Computed values

Formula; Method; Shortest adsorbate-surface Ru-Ru bond length [angstrom]; d(C_ads–Ru_surf), shortest [angstrom]; d(H_ads–Ru_surf), shortest [angstrom]; r(C–H) within the adsorbate [angstrom]; Maximum C-C bond length within the adsorbate [angstrom]; max. Ru-C bond length (adsorbate) [angstrom]
Ru(cyclo[C(CH2CH2)CHCHCHCH]) adsorbed on Ru(10-11); rev-vdW-DF2; 2.47; 2.19; 2.00; 1.15; 1.54; 2.30